Calculated properties

crystal & space group & functional & remark & result & lab value \\
\hline
Na$_3$AlF$_6$ & P2$_1$/c & RPBE & of the electrons alone, at long wavelengths & refractive index 1.35; birefringence 0.00153 & refractive index = 1.34 (cryolite, at 589 nm, 293 K), size of the birefringence = 0.001 (cryolite, single crystal, at 589 nm) \\
Ru$_2$TiSi & Fm$\bar{3}$m & PBE0 & - & calculated least direct gap 1.88 eV & - \\